crystal; symmetry; system; method; remark; result
ZrNb3C2N2; P3m1; -; vdW-DF-cx; doubtful: it includes the strain energy of another functional's geometry; formation energy -0.94 eV per atom
PtCu3; P63/mmc; -; PET-OMAD-S (machine-learned potential); -; bulk modulus 188 GPa
CuSiO3; Pmma; -0.5% biaxial strain in the (001) plane; LDA; not the ground state; largest spin moment on one atom 0.639 μB
Fe8SbAs2P; Imm2; -; PBEsol+SOC; -; net magnetic moment 1.05 μB per atom
cubic antiperovskite Ca3SnO; -; -; PBEsol; -; lowest optical phonon at the zone centre (negative if imaginary) 120.5 cm⁻¹
Sc2GeS; R-3m; -; LDA; -; volume 18.0 Å³ per atom
ZrSi2O6; C2/m; -; MACE-MPA-0 (machine-learned potential); -; lowest optical phonon at the zone centre (negative if imaginary) 144.0 cm⁻¹
Be2Zn3S2Te3; R3m; -; PET-OMat-S (machine-learned potential); -; "shear modulus (Hill average) 25.92 GPa; Young's modulus (Hill average) 67.08 GPa; elastic constant C11 85.97 GPa; elastic constant C12 40.83 GPa; elastic constant C13 29.82 GPa; elastic constant C33 116.7 GPa"